α-AlF3 (space group R-3c), S on F's site
functional: G0W0 from r²SCAN + r²SCAN relaxation energies
remark: the host's gap may be too narrow; not converged with the cell's size; not checked against measurements
donor level (+/0) above E_v: 5.55 eV
acceptor level (0/-) above E_v: 8.46 eV

wurtzite ZnO (space group P63mc), interstitial Ru
functional: HSE06 hybrid DFT
remark: a lower state may be missing; less sure for a partly filled d or f shell; the host's gap may be too narrow; this method missed its lab check
triple donor level (3+/2+) above E_v: 1.00 eV
triple donor level (3+/2+) below E_c: 1.55 eV

yttrium atom replacing molybdenum in a free-standing 2H-MoTe2 monolayer
functional: HSE06 hybrid DFT
remark: such values missed their lab check
double acceptor level (-/2-) above E_v: 1.37 eV
double acceptor level (-/2-) below E_c: 0.20 eV
defect level ε(-1/-2) with respect to the vacuum level: -3.85 eV

Cr_B defect in a freestanding h-BN monolayer
functional: rev-vdW-DF2
remark: such values missed their lab check
donor level (+/0) above E_v: -0.14 eV
defect level ε(+1/0) with respect to the vacuum level: -6.11 eV
acceptor level (0/-) above E_v: 4.24 eV
defect level ε(0/-1) with respect to the vacuum level: -1.74 eV